DFT results

YLuNb2O8 (P2), neutral Nb vacancy (site 2 of 2), 24-atom cell, from the pure elements
functional: WC
remark: doubtful: it includes the strain energy of another functional's geometry
E_f: 17.0 eV